Computed values

## cubic Al₂Y intermetallic (Fd3̄m), Al lattice sites left vacant at random, 5.9 per 100 lattice sites, or 9% of the Al sites
PBEsol results
typical spacing from one yttrium atom to the closest other yttrium atom: 3.34 angstrom
typical nearest-neighbor distance from Y to Al: 3.20 angstrom
typical spacing from one aluminum atom to the closest other aluminum atom: 2.74 angstrom